## HfVPt5NiSi8 (space group Pm, No. 6)
r2SCAN meta-GGA results
average distance from Hf to its 10 nearest neighbors: 2.738 Å
average distance from V to its 10 nearest neighbors: 2.623 Å

## ordered Hf0.75Zr0.25GeSi (space group C222, No. 21)
DFT (PBEsol) results
average distance from Hf to its 10 nearest neighbors: 2.830 Å

## HfTaTiVSi8 (space group Cm)
DFT (PBEsol) results
average distance from Hf to its 10 nearest neighbors: 2.713 Å
average distance from Ta to its 10 nearest neighbors: 2.675 Å